DFT results

## LaTaO4 in P2/c
PBEsol results
formation enthalpy: -3.33 eV per atom

## GaAlPBi in Ima2
PBE results
formation enthalpy: -0.11 eV per atom

## Zn₃Cd₂Se₃Te₂ in R3m, rhombohedral
PBEsol results
formation enthalpy: -0.49 eV per atom

## PdIrSi₂ in Pmc2₁, orthorhombic
PET-OMat-S (machine-learned potential) results
formation enthalpy: -0.63 eV per atom

## Rh₂CeP₂ in P4/nmm, tetragonal
revPBE results
remark: doubtful: it includes the strain energy of another functional's geometry
formation enthalpy: -1.06 eV per atom

## Sr₄Te₃Se in Pm3̄m, cubic
PBEsol results
formation enthalpy: -1.79 eV per atom

## AlGa₆Sb₇ in R3m, rhombohedral
PET-MAD-S 1.6 (machine-learned potential) results
formation enthalpy: -0.24 eV per atom

## Cd₂FeDy₄Li in R3̄m, rhombohedral
PBEsol results
formation enthalpy: -0.08 eV per atom

## Al₂NbTi in Pmmm, orthorhombic
MACE-MPA-0 (machine-learned potential) results
formation enthalpy: -0.38 eV per atom

## WMgSr₂O₆ in P4/mbm, tetragonal
PW91 results
remark: doubtful: it includes the strain energy of another functional's geometry
formation enthalpy: -2.63 eV per atom

## NiSi₂ in I4/mmm, tetragonal
r2SCAN results
formation enthalpy: 0.10 eV per atom
experiment: NiSi2 (Fm-3m): formation enthalpy = -94.2 kJ/mol (298 K)

## CdSiO₃ in R32, rhombohedral
PBEsol results
formation enthalpy: -1.92 eV per atom
experiment: CdSiO3 (monoclinic, P21/c): formation enthalpy = -1189 kJ/mol (298 K)

## Ge₈S₃Se₂Te₃ in C2/m, monoclinic
SevenNet-l3i5 (machine-learned potential) results
formation enthalpy: -0.14 eV per atom

## MgPbO₂ in P4mm, tetragonal
rev-vdW-DF2 results
formation enthalpy: -1.80 eV per atom

## macedonite (TiPbO₃)
SevenNet-l3i5 (machine-learned potential) results
remark: doubtful: it relaxed to a cell whose proportions differ from the given one's by over 8%
formation enthalpy: -2.33 eV per atom
experiment: formation enthalpy = -1198.7 kJ/mol (macedonite, 298.15 K)

## ScFeGe in P-62m
PW91 results
remark: doubtful: it includes the strain energy of another functional's geometry
formation enthalpy: -0.55 eV per atom

## Mo₃Ti₂NbN₆ in P3m1, trigonal
PBE results
formation enthalpy: -0.79 eV per atom

## SnO2 in P3221
PBE results
formation enthalpy: -1.25 eV per atom
experiment: SnO2 (tetragonal, P42/mnm): formation enthalpy = -581 kJ/mol, or -2.01 eV/atom (293 K)

## NiTi₂ZrSi₄ in Pm, monoclinic
PBEsol results
remark: doubtful: it includes the strain energy of another functional's geometry
formation enthalpy: -0.65 eV per atom

## Al₂Y₂La₂O₉ in P3m1, trigonal
MACE-MPA-0 (machine-learned potential) results
formation enthalpy: -3.09 eV per atom

## GdRbSiSe₄ in P2₁2₁2₁, orthorhombic
PBE+U results
formation enthalpy: -1.51 eV per atom

## MoGePt in I4mm, tetragonal
optB86b-vdW results
formation enthalpy: -0.08 eV per atom

## Hf₃Sr₂BaO₉ in Cmmm, orthorhombic
MACE-MPA-0 (machine-learned potential) results
formation enthalpy: -3.52 eV per atom

## MnZr₃Ba₄O₁₂ in P4/mmm, tetragonal
PBE+U results
formation enthalpy: -3.40 eV per atom

## ReMoTe₄ in P6̄m2, hexagonal
r2SCAN results
remark: doubtful: it includes the strain energy of another functional's geometry
formation enthalpy: -0.09 eV per atom

## ZnMg₄O₅ in I4/m, tetragonal
r2SCAN results
remark: doubtful: it includes the strain energy of another functional's geometry
formation enthalpy: -2.67 eV per atom

## Al₃CuNi in I4mm, tetragonal
r2SCAN results
remark: doubtful: it includes the strain energy of another functional's geometry
formation enthalpy: -0.32 eV per atom

## InCuTe₂ in C2/m, monoclinic
PBE results
formation enthalpy: -0.12 eV per atom
experiment: InCuTe2 (I-42d): formation enthalpy = -107.1 kJ/mol

## Zn2Cd3Sn3O8 in P4mm
MACE-MPA-0 (machine-learned potential) results
remark: doubtful: it includes the strain energy of another functional's geometry
formation enthalpy: -1.10 eV per atom

## Ru₃IrSi₄ in Pm, monoclinic
MACE-MPA-0 (machine-learned potential) results
formation enthalpy: -0.64 eV per atom

## scheelite ReNaO₄
PBEsol results
formation enthalpy: -1.93 eV per atom
experiment: formation enthalpy = -249.4 kcal/mol, or -1.803 eV/atom (298 K)

## Mg3ZnO4 in R3m
PBE results
formation enthalpy: -2.31 eV per atom